Simulation summary

In the lab, Al2Te3 (phase not stated) shows a band gap of 2.5 eV. With r2SCAN+rVV10, we obtain for Al2Te3 in Cc a calculated E_gap of 1.78 eV.
Calculations on Rh4Pd2Pt in R-3m with r2SCAN meta-GGA (remark: the magnetic order is undecided) yield a max. atomic moment of 0.37 Bohr magnetons, a volume magnetization μ_0M of 0.00 T, a Fermi-level spin polarization magnitude of 0.00 % and a lowest energy among non-FM spin configurations, referenced to FM of 0.0 meV per magnetic atom.
Calculations on Hg7In2Se8S2 in P-4 with r2SCAN+rVV10 yield a magnetic moment of 0.00 μB per atom.
Calculations on Ru5ZnAl7 in #129 with r2SCAN meta-GGA yield a formation enthalpy of -0.69 eV per atom.